Calculated properties

| formula | symmetry | system | theory | result |
|---|---|---|---|---|
| Co$_4$SiGe$_3$ | R3 | - | PET-OMat-S (machine-learned potential) | formation energy -0.29 eV/atom |
| In$_2$AlP$_2$Sb | I4mm | - | PET-OMat-S (machine-learned potential) | bulk modulus 56 GPa |
| Pb$_2$SSe | Amm2 | - | rev-vdW-DF2 | lattice constant a 4.390 Å; lattice constant b 4.215 Å; lattice constant c 11.84 Å; density 7.969 g/cm³; mean distance to the nearest neighbour 2.779 Å |
| InAlGe | P63/mmc | - | DFT-PBEsol | density of states within about 0.2 eV of the Fermi level 0.450 states/eV per atom |
| MnFe2CoNi8 | Pmm2 | -0.8% biaxial strain in the (010) plane | PET-OMat-S (machine-learned potential) | energy relative to the unstrained cell 1.144 meV/atom; mean in-plane stress, positive in tension -2.095 GPa |
| HfZrN$_2$ (hafnium zirconium nitride) | Pmma | - | DFT-PBEsol | density of states within about 0.4 eV of the Fermi level 0.253 states/eV per atom; energy relative to the P-6m2 order 2.144 meV/atom |
| PZT 50/50 | I4mm | - | PBEsol+U | computed band gap 2.34 eV |
| Fe-Pt-Pd compound Fe$_2$PtPd | Cmmm | using the Fe$_2$PtNi cell parameters | DFT (r2SCAN) | density of states within about 0.2 eV of the Fermi level 0.507 states/eV per atom; mean Fermi velocity 5.310 10⁵ m/s; spin polarisation near the Fermi level -44.01 %; largest spin moment on one atom 3.021 μB |